Simulation summary

| crystal | symmetry | case | functional | remark | result |
|---|---|---|---|---|---|
| cubic scandium oxide | - | Zr dopant on a Sc site (ZrSc), on the Sc site with 6 O neighbours at a mean 2.12 Å, net spin 0 μB at charge +1 and 1 μB at charge 0 | HSE06 + one-dimensional multiphonon theory | one charge is never the lowest (negative U); from an extrapolated curve; other routes probably dominate; such values missed their lab check badly, and real capture can be far faster | σ$_n$ (direct multiphonon, 300 K, q = +1) 9.6e-16 cm²; σ$_n$ (direct multiphonon, 150 K, q = +1) 5.2e-16 cm²; σ$_n$ (direct multiphonon, 450 K, q = +1) 1.5e-15 cm²; direct multiphonon electron capture coefficient at 300 K for the defect in charge state +1 1.1e-08 cm³/s; apparent activation energy for thermally activated electron capture, from σ$_n$(T) near 300 K, capture at charge +1 0.03 eV |
| β-silicon nitride | - | Tc dopant on a Si site (TcSi), net spin 1 μB at charge -2 and 0 μB at charge -3, in a metastable form at charge -3 | HISS + one-dimensional multiphonon theory with HSE06 coupling | one charge is never the lowest (negative U); a lower electronic state was found; the repulsion is overstated; such values missed their lab check badly, and real capture can be far faster | σ$_n$ (direct multiphonon, 300 K, q = -2) 3.3e-22 cm² |
| rutile SnO2 | P42/mnm | In on Sn's site, net spin 2 μB at charge +1 and 1 μB at charge 0 | HSE06 + one-dimensional multiphonon theory | from an extrapolated curve; such values missed their lab check badly, and real capture can be far faster | direct multiphonon hole capture cross-section at 300 K, charge state 0 2.6e-17 cm²; direct multiphonon hole capture cross-section at 150 K, charge state 0 1e-18 cm²; direct multiphonon hole capture cross-section at 450 K, charge state 0 1e-16 cm²; hole capture coefficient C$_p$ at 300 K by direct multiphonon capture, initial charge state 0 2.6e-10 cm³/s; apparent activation energy E$_σ$ for hole capture at charge 0, from the cross-section near 300 K 0.10 eV |
| HfSiO4 | I41/amd | Co on Hf's site, net spin 4 μB at charge -1 and 3 μB at charge -2 | r2SCAN + one-dimensional multiphonon theory with HSE06 coupling | a real capture probably passes through an excited state; from an extrapolated curve; other routes probably dominate; depends on where the coupling is taken; such values missed their lab check badly, and real capture can be far faster | direct multiphonon hole capture cross-section at 300 K, charge state -2 3.7e-18 cm² |
| alpha-alumina | - | Mo dopant on an Al site (MoAl), net spin 1 μB at charge +2 and 2 μB at charge +1 | HSE06 + one-dimensional multiphonon theory | from an extrapolated curve; depends on where the coupling is taken; such values missed their lab check badly, and real capture can be far faster | direct multiphonon hole capture cross-section at 300 K, charge state +1 2.8e-21 cm²; direct multiphonon hole capture cross-section at 150 K, charge state +1 2.9e-22 cm²; direct multiphonon hole capture cross-section at 450 K, charge state +1 1.1e-20 cm²; hole capture coefficient C$_p$ at 300 K by direct multiphonon capture, initial charge state +1 2.3e-14 cm³/s; apparent activation energy E$_σ$ for hole capture at charge +1, from the cross-section near 300 K 0.09 eV |
| monoclinic hafnium oxide | P2$_1$/c, No. 14 | W dopant on a Hf site neighboring a Hf vacancy (WHf–VHf), net spin 2 μB at charge +2 and 1 μB at charge +1 | r2SCAN + one-dimensional multiphonon theory with HSE06 coupling | the same atoms are lower as another defect; the pair isn't bound at some charges; the host also self-traps holes; from an extrapolated curve; such values missed their lab check badly, and real capture can be far faster | direct multiphonon hole capture cross-section at 300 K, charge state +1 2e-21 cm² |
| hexagonal gallium nitride | - | P dopant on a N site neighboring a F interstitial defect ($\mathrm{P_{N}}$–$\mathrm{F_{i}}$), net spin 0 μB at charge +1 and 1 μB at charge 0 | DD-r2SCAN + one-dimensional multiphonon theory with HSE06 coupling | one charge is never the lowest (negative U); one vibration describes it poorly; other routes probably dominate; such values missed their lab check badly, and real capture can be far faster | σ$_n$ (direct multiphonon, 300 K, q = +1) 1.3e-15 cm² |
| rhombohedral lanthanum aluminate | R$\bar{3}$c, No. 167 | Mn dopant on an Al site (MnAl), net spin 3 μB at charge +1 and 4 μB at charge 0 | DD-r2SCAN + one-dimensional multiphonon theory with HSE06 coupling | the carrier changes its orbital on the way; such values missed their lab check badly, and real capture can be far faster | direct multiphonon hole capture cross-section at 300 K, charge state 0 8.5e-21 cm² |
| IGZO | P2/m, No. 10 | Sn dopant on a Ga site neighboring an In vacancy (SnGa–VIn), with its cations ordered, on the In site with 6 O neighbours at a mean 2.19 Å, net spin 1 μB at charge -1 and 0 μB at charge -2 | r2SCAN + one-dimensional multiphonon theory with HSE06 coupling | the same atoms are lower as another defect; from an extrapolated curve; near or past the s-wave limit, so it only shows fast capture; such values missed their lab check badly, and real capture can be far faster | direct multiphonon hole capture cross-section at 300 K, charge state -2 4.5e-14 cm² |
| tetragonal strontium titanate | - | Au dopant on a Ti site (AuTi), net spin 0 μB at charge +1 and 1 μB at charge 0 | r2SCAN + one-dimensional multiphonon theory with HSE06 coupling | one charge is never the lowest (negative U); the carrier changes its orbital on the way; depends on the cell's size; may include a distortion of the host itself; from an extrapolated curve; other routes probably dominate; such values missed their lab check badly, and real capture can be far faster | σ$_n$ (direct multiphonon, 300 K, q = +1) 4e-16 cm² |
| rutile titanium dioxide | - | Rh dopant on a Ti site (RhTi), net spin 3 μB at charge +2 and 2 μB at charge +1 | HSE06 + one-dimensional multiphonon theory | depends on the cell's size; the host also self-traps holes; from an extrapolated curve; other routes probably dominate; such values missed their lab check badly, and real capture can be far faster | direct multiphonon hole capture cross-section at 300 K, charge state +1 7.4e-18 cm²; direct multiphonon hole capture cross-section at 150 K, charge state +1 1.9e-18 cm²; direct multiphonon hole capture cross-section at 450 K, charge state +1 1.3e-17 cm²; hole capture coefficient C$_p$ at 300 K by direct multiphonon capture, initial charge state +1 5.3e-11 cm³/s; apparent activation energy E$_σ$ for hole capture at charge +1, from the cross-section near 300 K 0.04 eV |
| h-BN | P63/mmc | Mg on B's site, net spin 2 μB at charge +1 and 1 μB at charge 0 | r2SCAN + one-dimensional multiphonon theory with HSE06 coupling | it has rearranged away from the named sites; the carrier changes its orbital on the way; from an extrapolated curve; near or past the s-wave limit, so it only shows fast capture; such values missed their lab check badly, and real capture can be far faster | direct multiphonon hole capture cross-section at 300 K, charge state 0 2.6e-14 cm² |
| zinc blende ZnSe | - | H interstitial defect ($\mathrm{H_{i}}$), net spin 1 μB at charge 0 and 0 μB at charge -1 | DD-r2SCAN + one-dimensional multiphonon theory with HSE06 coupling | one charge is never the lowest (negative U); one vibration describes it poorly; such values missed their lab check badly, and real capture can be far faster | σ$_n$ (direct multiphonon, 300 K, q = 0) 5.2e-15 cm² |
| cubic zinc telluride | - | Sn dopant on a Zn site (SnZn), net spin 0 μB at charge +2 and 1 μB at charge +1 | HSE06 + one-dimensional multiphonon theory | other routes probably dominate; depends on where the coupling is taken; such values missed their lab check badly, and real capture can be far faster | direct multiphonon hole capture cross-section at 300 K, charge state +1 2.5e-21 cm²; direct multiphonon hole capture cross-section at 150 K, charge state +1 2.5e-23 cm²; direct multiphonon hole capture cross-section at 450 K, charge state +1 2e-20 cm²; hole capture coefficient C$_p$ at 300 K by direct multiphonon capture, initial charge state +1 3.4e-14 cm³/s; apparent activation energy E$_σ$ for hole capture at charge +1, from the cross-section near 300 K 0.15 eV |
| diamond cubic silicon | - | Zn on a lattice site neighboring a Na interstitial defect ($\mathrm{Zn_{Si}}$–$\mathrm{Na_{i}}$), net spin 1 μB at charge 0 and 0 μB at charge -1 | DD-r2SCAN + one-dimensional multiphonon theory with HSE06 coupling | from an extrapolated curve; other routes probably dominate; such values missed their lab check badly, and real capture can be far faster | σ$_n$ (direct multiphonon, 300 K, q = 0) 6.6e-21 cm² |
| alpha-quartz silica | - | Mg dopant on a Si site neighboring an O vacancy (MgSi–VO), net spin 1 μB at charge -1 and 0 μB at charge -2, in a metastable form at charge -2 | HISS + one-dimensional multiphonon theory with HSE06 coupling | the repulsion is overstated; depends on where the coupling is taken; such values missed their lab check badly, and real capture can be far faster | σ$_n$ (direct multiphonon, 300 K, q = -1) 3.1e-19 cm² |
| zinc blende cadmium telluride | F$\bar{4}$3m, No. 216 | Os dopant on a Cd site (OsCd), net spin 0 μB at charge +2 and 1 μB at charge +1 | r2SCAN + one-dimensional multiphonon theory with HSE06 coupling | such values missed their lab check badly, and real capture can be far faster | direct multiphonon hole capture cross-section at 300 K, charge state +1 4.2e-16 cm² |
| bixbyite indium oxide | - | Mo dopant on an In site neighboring a H interstitial defect ($\mathrm{Mo_{In}}$–$\mathrm{H_{i}}$), on the In site with 6 O neighbours at a mean 2.19 Å, net spin 1 μB at charge +3 and 2 μB at charge +2 | HSE06 + one-dimensional multiphonon theory | the pair isn't bound at some charges; from an extrapolated curve; such values missed their lab check badly, and real capture can be far faster | σ$_n$ (direct multiphonon, 300 K, q = +3) 1.4e-14 cm²; σ$_n$ (direct multiphonon, 150 K, q = +3) 1.9e-14 cm²; σ$_n$ (direct multiphonon, 450 K, q = +3) 1.2e-14 cm²; direct multiphonon electron capture coefficient at 300 K for the defect in charge state +3 3.5e-07 cm³/s; apparent activation energy for thermally activated electron capture, from σ$_n$(T) near 300 K, capture at charge +3 -0.01 eV |
| monoclinic zirconia | - | interstitial Zr ($\mathrm{Zr_{i}}$), net spin 1 μB at charge +1 and 0 μB at charge 0 | HSE06 + one-dimensional multiphonon theory | near or past the s-wave limit, so it only shows fast capture; such values missed their lab check badly, and real capture can be far faster | σ$_n$ (direct multiphonon, 300 K, q = +1) 3.3e-13 cm²; σ$_n$ (direct multiphonon, 150 K, q = +1) 6.2e-13 cm²; σ$_n$ (direct multiphonon, 450 K, q = +1) 2.2e-13 cm²; direct multiphonon electron capture coefficient at 300 K for the defect in charge state +1 2.2e-06 cm³/s; apparent activation energy for thermally activated electron capture, from σ$_n$(T) near 300 K, capture at charge +1 -0.02 eV |
| zinc blende gallium arsenide | F$\bar{4}$3m, No. 216 | As vacancy neighboring a H interstitial defect ($\mathrm{V_{As}}$–$\mathrm{H_{i}}$), net spin 0 μB at charge +2 and 1 μB at charge +1, in a metastable form at charge +1 | HISS + one-dimensional multiphonon theory with HSE06 coupling | one charge is never the lowest (negative U); such values missed their lab check badly, and real capture can be far faster | direct multiphonon hole capture cross-section at 300 K, charge state +1 6.8e-17 cm² |
| 4H-silicon carbide | - | Ga dopant on a Si site neighboring a Si vacancy (GaSi–VSi), on the hexagonal site of Si and the quasi-cubic site of Si, net spin 3 μB at charge -2 and 2 μB at charge -3 | DD-r2SCAN + one-dimensional multiphonon theory with HSE06 coupling | the spin is unsure; the pair isn't bound at some charges; from an extrapolated curve; such values missed their lab check badly, and real capture can be far faster | σ$_n$ (direct multiphonon, 300 K, q = -2) 2.1e-21 cm² |
| beta-Ga2O3 | C2/m | Sb on Ga's site, on the Ga site with 6 O neighbours at a mean 2.00 Å, net spin 1 μB at charge +1 and 0 μB at charge 0 | HSE06 + one-dimensional multiphonon theory | one charge is never the lowest (negative U); near or past the s-wave limit, so it only shows fast capture; such values missed their lab check badly, and real capture can be far faster | σ$_n$ (direct multiphonon, 300 K, q = +1) 2.2e-12 cm²; σ$_n$ (direct multiphonon, 150 K, q = +1) 4.9e-12 cm²; σ$_n$ (direct multiphonon, 450 K, q = +1) 1.3e-12 cm²; direct multiphonon electron capture coefficient at 300 K for the defect in charge state +1 5e-05 cm³/s; apparent activation energy for thermally activated electron capture, from σ$_n$(T) near 300 K, capture at charge +1 -0.03 eV |
| wurtzite aluminum nitride | P6$_3$mc, No. 186 | Pt dopant on an Al site (PtAl), net spin 3 μB at charge 0 and 2 μB at charge -1 | r2SCAN + one-dimensional multiphonon theory with HSE06 coupling | from an extrapolated curve; other routes probably dominate; such values missed their lab check badly, and real capture can be far faster | σ$_n$ (direct multiphonon, 300 K, q = 0) 1.3e-24 cm² |
| zincite (zinc oxide) | - | As dopant on an O site (AsO), net spin 0 μB at charge +3 and 1 μB at charge +2 | HSE06 + one-dimensional multiphonon theory | it has rearranged away from the named sites; the same atoms are lower as another defect; a lower electronic state was found; one charge is never the lowest (negative U); one vibration describes it poorly; from an extrapolated curve; other routes probably dominate; such values missed their lab check badly, and real capture can be far faster | σ$_n$ (direct multiphonon, 300 K, q = +3) 2.9e-15 cm²; σ$_n$ (direct multiphonon, 150 K, q = +3) 7.3e-17 cm²; σ$_n$ (direct multiphonon, 450 K, q = +3) 1.1e-14 cm²; direct multiphonon electron capture coefficient at 300 K for the defect in charge state +3 6.9e-08 cm³/s; apparent activation energy for thermally activated electron capture, from σ$_n$(T) near 300 K, capture at charge +3 0.10 eV |